We ran RPBE on rescaled r²SCAN geometries on cleavage through a sheet of Al on Ir sites in the (111) plane of Ir [Fm-3m] (3.91 Al per nm² or 1 per 4 primitive cells of the plane, neutral cell, cut between atomic planes 2.22 Å apart) (remark: the same calculation in r2SCAN missed its lab check) and found that its E_seg per Al atom (bulk → relaxed cleavage surface, negative values weaken cohesion) is 0.00 eV and its relaxed (W_sep − W_sep,pure)/W_sep,pure is 0.0 %.

When brittle cleavage along a (111) sheet of Al solutes occupying Co lattice sites in cobalt disilicide (CoSi2) [Fm-3m, no. 225] (fluorite prototype, 2.05 Al/nm² or 1 per 4 primitive cells in the plane, uncharged cell, cleavage between planes with d = 1.53 Å, Si outermost on both fracture surfaces) is calculated with DFT-r2SCAN (remark: not checked against measurements), the E_seg per Al atom (bulk → relaxed cleavage surface, negative values weaken cohesion) is -1.22 eV, the relaxed (W_sep − W_sep,pure)/W_sep,pure is -11.9 % and the relaxed W_sep (total for the two surfaces) is 2.96 J/m2.